Simulation summary

dissociation of adsorbed cyclo[CCCH₂CH₂CCCH₂CH₂] into cyclo[CCCH₂CH₂CCCH₂CH]* and H* on Ir(211)
functional: harmonic transition-state theory on r2SCAN+rVV10//rev-vdW-DF2
remark: the same calculation in rev-vdW-DF2 missed its lab check on barriers
log10 of the forward rate constant in s⁻¹ (200 °C): 8.2
log10 of the forward rate constant in s⁻¹ (300 °C): 9.1
log10 of the forward rate constant in s⁻¹ (400 °C): 9.7
log10 of the backward rate constant in s⁻¹ (300 °C, per site at unit coverages): 3.2

silicon, (Al_{Si}–Coᵢ) defect complex, charge 0, spin 1, about C3v symmetry, nucleus: Al with 4 Si at 2.38 to 2.47 Å and 1 Co at 2.42 Å, part of the defect, 2.42 Å from the atom with the most spin
functional: PBEsol on HSE06 geometries
remark: the isotropic part lacks core polarization
isotropic ²⁷Al hyperfine coupling a: 2.81 MHz
axial ²⁷Al hyperfine coupling b (A∥ = a + 2b): -3.48 MHz

thermal ALD of NiSi₂ on Si-terminated NiSi₂(111) using NiCp2 followed by SiH₂Cl₂, doses: 10 Pa for 2 s then 100 Pa for 10 s, with 5 s purges
functional: a mean-field microkinetic model on rev-vdW-DF2 (worse than guessing on published processes)
remark: this model missed its lab check; growth from the precursor alone may be false; the model has no sink for the precursor's carbon, so any that stays limits growth; some by-products' volatility is assumed; saturation is unsure, as dense layers rebuild the surface; no growth of NiSi2; that may be false, as this functional puts deposition too far uphill; not yet steady
net Ni growth per cycle (100 °C): 0.00 atoms/nm²
net Si growth per cycle (100 °C): 0.00 atoms/nm²

amorphous HfO2 with 6.7 F per nm², reaction F* + aniline → NHPh* + HF, 1.19 nm² cell, gas at 10 Pa
functional: transition-state theory on ωB97M-V//r2SCAN+rVV10
remark: r2SCAN+rVV10 missed its lab check on sticking probabilities; includes a rearrangement of the surface; one patch of a glass that a learned potential made; the slab has a lower form
Arrhenius activation energy of the reaction from the adsorbed state (250 °C): 1.93 eV
log10 of the rate constant of the reaction from the adsorbed state in s⁻¹ (250 °C): -6.0